{"compound": "gallium-doped wurtzite Al0.83Sc0.17N (33.3% of cation sites)", "system": "cell and ions relaxed to zero stress, single Al24Ga16Sc8N48 SQS cell", "method": "HSE06 hybrid DFT", "remark": "the same calculation in r2SCAN+rVV10 missed its lab check", "ε_∞ perpendicular to c": 4.76, "ε_∞,∥": 4.92}
{"compound": "wurtzite GaN with In on 33.3% of the cation sites", "system": "(0001) film at +2% biaxial strain, one quasi-random Ga32In16N48 cell", "method": "DFT-LDA", "remark": "the same calculation in r2SCAN+rVV10 missed its lab check", "ε_∞ perpendicular to c": 6.80, "ε_∞,∥": 6.89}
{"compound": "gadolinium-doped wurtzite GaN (33.3% of cation sites)", "system": "(0001) film, equibiaxial strain +2%, one SQS realization, cell contents Ga32Gd16N48", "method": "r2SCAN meta-GGA", "remark": "the same calculation in r2SCAN+rVV10 missed its lab check", "ε_∞ perpendicular to c": 6.33, "ε_∞,∥": 6.30}
{"compound": "wurtzite AlN alloyed with Zn and Ti at 16.7% and 16.7% of the cation sites, respectively", "system": "(0001) film, equibiaxial strain +3%, one SQS realization, cell contents Al32Zn8Ti8N48", "method": "r2SCAN meta-GGA", "remark": "the same calculation in r2SCAN+rVV10 missed its lab check", "ε_∞ perpendicular to c": 5.34, "ε_∞,∥": 5.67}